DFT results

Q: What does DFT (PBEsol) give for In(Si) in Zr₂Rh₃Si (space group R3̄m, #166) (1 in 4)?
A: The density of states within about 0.4 eV of the Fermi level is 0.694 states/eV per atom.

Q: What does TM give for shandite-type Pd₃Tl₂S₂?
A: The density of states within about 0.4 eV of the Fermi level is 0.521 states/eV per atom.

Task: estimate the HSE06 hybrid DFT result for Ga(Al) in FeAlGe (space group P4₂/mmc, #131) (25% Ga).
Answer: density of states within about 0.4 eV of the Fermi level 0.368 states/eV per atom

Task: estimate the DFT (PBEsol) result for La(Y) in Mg₆YTi (space group P4/mmm, #123) (1 in 4) (remark: doubtful).
Answer: density of states within about 0.4 eV of the Fermi level 0.847 states/eV per atom and net spin moment of the cell 8.033 μB

Task: estimate the r2SCAN meta-GGA result for a neutral Hf vacancy in HfZrCr4 (space group F-43m) (24-atom cell).
Answer: density of states within about 0.4 eV of the Fermi level 1.086 states/eV per atom

Task: estimate the DFT (PBEsol) result for Zr(Al)× (site 2 of 3) in Zr₂NiAl₈ (space group P4/mmm, #123) (44-atom cell).
Answer: density of states within about 0.4 eV of the Fermi level 0.386 states/eV per atom

Q: What does DFT-LDA give for Ta2RuPt (space group I4/mmm)?
A: The density of states within about 0.4 eV of the Fermi level is 0.741 states/eV per atom.

Q: What does HSE06 hybrid DFT give for V(Cu)× in MgCuO₂ (space group Cmme, #67) (32-atom cell)?
A: The density of states within about 0.4 eV of the Fermi level is 0.244 states/eV per atom.

Task: estimate the WC result for MgScAu₄Al₂ (space group R3̄m, #166).
Answer: density of states within about 0.4 eV of the Fermi level 0.376 states/eV per atom

Q: What does TM give for Y₆GaSb₂ (space group P31m, #157)?
A: The density of states within about 0.4 eV of the Fermi level is 1.336 states/eV per atom.

Q: What does r²SCAN+D3(BJ) give for Pt₃TeSSe₄ (space group P3m1, #156)?
A: The density of states within about 0.4 eV of the Fermi level is 0.228 states/eV per atom.

Q: What does DFT-LDA give for Pd substituting for Cu (site 2 of 5) in Ag4Cu5 (space group Cm) (1 in 20)?
A: The density of states within about 0.4 eV of the Fermi level is 0.294 states/eV per atom.

Q: What does HSE06 hybrid DFT give for Ru(Fe) in Sc₂FeC₂ (space group C2/m, #12) (1 in 6)?
A: The density of states within about 0.4 eV of the Fermi level is 0.265 states/eV per atom, the spin polarisation near the Fermi level is -11.38 %, the net spin moment of the cell is 8.367 μB and the largest spin moment on one atom is 2.261 μB.

Task: estimate the HSE06 hybrid DFT result for Sr substituting for Ca in Ca2IrSn8 (space group P4/mmm) (1 in 8).
Answer: density of states within about 0.4 eV of the Fermi level 0.320 states/eV per atom

Q: What does r2SCAN meta-GGA give for V(S)× (site 2 of 4) in Bi₅S₇ (space group C2/m, #12) (36-atom cell)?
A: The density of states within about 0.4 eV of the Fermi level is 0.114 states/eV per atom.

Task: estimate the MS-PBEl result for Si(Sb) in Zr₆VSb₂ (space group P31m, #157) (1 in 6).
Answer: density of states within about 0.4 eV of the Fermi level 0.868 states/eV per atom

Q: What does LAK give for V(La)× in LaPd₂O₄ (space group I4₁/a, #88) (28-atom cell)?
A: The density of states within about 0.4 eV of the Fermi level is 0.716 states/eV per atom.

Q: What does WC give for TaNb₂Si₄Ge₂ (space group P1, #1)?
A: The density of states within about 0.4 eV of the Fermi level is 0.322 states/eV per atom.

Task: estimate the r2SCAN meta-GGA result for Cl substituting for O in Zr3Al2O (space group P4132) (1 in 4).
Answer: density of states within about 0.4 eV of the Fermi level 0.430 states/eV per atom

Q: What does DFT (PBEsol) give for Ta substituting for Zr (next to 6 Hf and 6 Zr) in HfZr2 (space group P-62m) (3.12% Ta)?
A: The density of states within about 0.4 eV of the Fermi level is 1.131 states/eV per atom.

Q: What does r²SCAN+SOC give for Hf(La) (site 3 of 3) in BaLa₅Sb₆ (space group C2/m, #12) (1 in 15)?
A: The density of states within about 0.4 eV of the Fermi level is 0.350 states/eV per atom.

Q: What does r²SCAN+rVV10 give for Ag4Pt5 (space group I4/mmm)?
A: The density of states within about 0.4 eV of the Fermi level is 0.825 states/eV per atom.

Q: What does r²SCAN+SOC give for SrAgGa6 (space group P4/mmm)?
A: The density of states within about 0.4 eV of the Fermi level is 0.263 states/eV per atom.

Q: What does DFT (PBEsol) give for Ru(Rh) in PdRh₂Se₄ (space group Fd3̄m, #227) (25% Ru)?
A: The density of states within about 0.4 eV of the Fermi level is 0.587 states/eV per atom.

Task: estimate the HSE06 hybrid DFT result for InAu (space group Pm3̄m, #221).
Answer: density of states within about 0.4 eV of the Fermi level 0.380 states/eV per atom

Q: What does DFT (PBEsol) give for Ru(Ir) in IrO₂ (space group P4₂/mnm, #136) (1 in 8)?
A: The density of states within about 0.4 eV of the Fermi level is 0.466 states/eV per atom.

Q: What does DFT (PBEsol) give for a neutral Sn-on-Rh antisite (site 3 of 3) in La2Rh4CuSn3 (space group P-4m2) (30-atom cell)?
A: The density of states within about 0.4 eV of the Fermi level is 0.543 states/eV per atom.

Q: What does r²SCAN+SOC give for Ba2NiP (space group R3m)?
A: The density of states within about 0.4 eV of the Fermi level is 0.603 states/eV per atom.

Task: estimate the r2SCAN meta-GGA result for Zn(Ga) in Ti₄GaGeN₂ (space group P6̄m2, #187) (1 in 4).
Answer: density of states within about 0.4 eV of the Fermi level 0.468 states/eV per atom

Task: estimate the N12 result for V(As)× (next to 4 Sc and 2 Ti) in Sc₄TiAs₅ (space group I4/m, #87) (40-atom cell).
Answer: density of states within about 0.4 eV of the Fermi level 0.414 states/eV per atom

Task: estimate the HSE06 hybrid DFT result for a neutral Ti vacancy (site 2 of 6) in Ti4O (space group Pmmm) (30-atom cell) (remark: doubtful: the average over energy may be far from the value at the Fermi level itself, and can even change the other way).
Answer: density of states within about 0.4 eV of the Fermi level 0.501 states/eV per atom

Task: estimate the BLYP result for TaNb3Ni2Si4 (space group Cm).
Answer: density of states within about 0.4 eV of the Fermi level 0.343 states/eV per atom